Calculated properties

nitrogen impurity at the CSL Σ5 (310)[001] symmetric tilt boundary in fcc copper, most stable site, one solute atom per 0.81 nm²
functional: DFT (r2SCAN)
shortest N-Cu distance from the solute: 1.94 Å
Bader charge on the N solute atom: -1.26 e
Voronoi volume V_V of solute N: 7.7 Å^3